{"formula": "bare monoclinic HfO2(001)", "case": "C atom (in C3H7O; bonded to H, O and 2 C) of reacted iPrOH (split into C3H7O (on Hf) and H (on O)), coverage 0.95 per nm²", "xc": "r2SCAN ΔSCF on r2SCAN+rVV10 geometries", "remark": "not checked against measurements; the surface is metastable, as it has a lower form; other products may be lower", "C 1s binding energy shift with respect to C bonded to H, O and 2 C in the free isopropanol molecule [eV]": -0.45, "initial-state part of the C 1s shift (relative to C bonded to H, O and 2 C in gaseous iPrOH) [eV]": 0.85, "final-state (screening) part of the C 1s shift (relative to C bonded to H, O and 2 C in gaseous iPrOH) [eV]": -1.30}
{"formula": "hydroxylated (101) face of α-cristobalite SiO2 with 4.9 OH nm⁻² present as single silanols", "case": "band of the umbrella of CH3 bonded to Si (3 modes per cell) at the reacting site before the step O-SiMe3* + ZrCp(NMe2)3 → O-Zr(C5H5)(NMe2)2* + SiMe3(NMe2) (earlier: SiMe3(NMe2) binds at O-H and loses NMe2 as HNMe2), 1.6 nm² surface cell", "xc": "r2SCAN+rVV10", "remark": "such values missed their lab check in r2SCAN+rVV10", "lowest harmonic frequency in the band [cm^-1]": 1268, "highest harmonic normal-mode frequency within the band [cm^-1]": 1279}